Calculated properties

compound & space group & functional & formation energy per atom [eV per atom] & measured \\
\hline
SeO2 & Pna21 & r2SCAN+rVV10 & -0.7 & SeO2 (P42/mbc): formation enthalpy = -230 kJ/mol, or -0.795 eV/atom (298 K) \\